We ran PBEsol on AuCuGa2O4(11-20) surface [P-6m2, #187] (7.5 Å film) and found that its electron affinity χ is 4.5 eV.
We ran HSEsol on the (001) facet of potassium tetrachloroferrate(III) [P21/c, #14] (14.6 Å film) (remark: doubtful: the run may have ended in a false, metastable or unconverged electronic or spin state) and found that its electron affinity χ is 5.1 eV.
We ran HSEsol on an atomically thin sheet of SnPtO4 and found that its electron affinity χ is 4.9 eV.
We ran PBEsol on Ga3N2P(10-10) surface [P31m, #157] (5.1 Å film) and found that its electron affinity χ is 4.6 eV.
We ran HSE12s on a sheet of PtSe2 [R-3m] (2 layers) and found that its electron affinity χ is 4.4 eV.
We ran vdW-DF-cx on an atomically thin sheet of Ga2SeS [Cm, #8] (1 layer) (remark: doubtful) and found that its electron affinity χ is 3.5 eV.
When the (11-20) surface of MgPb2S2Se [P3m1] (6.1 Å film) is calculated with EV93, the electron affinity χ is 3.2 eV.
When Rb2AgRhCl6(10-10) surface [P-3m1, #164] (12.0 Å film) is calculated with HSE06, the electron affinity χ is 2.9 eV.
We ran PBEsol on a (100)-oriented film of RbMgAgTe2 (about 9 Å thick, with Se for the outermost Te) and found that its electron affinity χ is 2.9 eV.
When an atomically thin sheet of Ga2TeS [C2/m, #12] (2 layers) is calculated with HISS, the electron affinity χ is 3.8 eV.
When an atomically thin sheet of Hf2S3Te is calculated with r2SCAN+SOC (remark: doubtful), the electron affinity χ is 5.0 eV.
We ran PBEsol+D3 on Cd2OSe(100) surface [Pnma, #62] (9.0 Å film) and found that its electron affinity χ is 4.8 eV.
When BeTl2GeTe4(001) surface [I-42m, #121] (13.1 Å film) is calculated with HSEsol, the electron affinity χ is 4.4 eV.
When an atomically thin sheet of SnGeSe3 [P21/c, #14] (1 layer) is calculated with r2SCAN+rVV10, the electron affinity χ is 3.8 eV.
We ran r2SCAN on the (010) surface of GdF3 [Pnma] (7.0 Å film) and found that its electron affinity χ is 3.2 eV.
When B5P2AsSb2(100) surface [C2, #5] (15.3 Å film) is calculated with SG4, the electron affinity χ is 4.4 eV.
When a neutral Te-on-Se antisite in a sheet of Te2As2Se (60-atom cell) is calculated with LAK, the electron affinity χ is 3.9 eV.
When a Hg-for-Cd substitution in a sheet of cadmium iodide (1 in 16) is calculated with AM05, the electron affinity χ is 4.0 eV.
When the (100) surface of InAsO4 [I41/amd] (10.3 Å film) is calculated with WC, the electron affinity χ is 5.9 eV.
When ZnAlPS(11-20) surface [R3m, #160] (17.2 Å film) is calculated with mTASK, the electron affinity χ is 3.0 eV.
When GaAl3AsSb3(11-20) surface [P3m1, #156] (10.7 Å film) is calculated with r2SCAN, the electron affinity χ is 3.9 eV.
We ran WC on a (110) film of BaInTaO5 (about 11 Å thick (on the ordered crystal's own axes)) and found that its electron affinity χ is 2.6 eV.
When Ge2Si3(001) surface [C2/c, #15] (9.3 Å film, hydrogen-capped) is calculated with r2SCAN, the electron affinity χ is 3.4 eV.
When a (010)-oriented film of RbAg2Cl3 (about 8 Å thick (on the ordered crystal's own axes), with Na for the outermost Ag) is calculated with HISS, the electron affinity χ is 1.8 eV.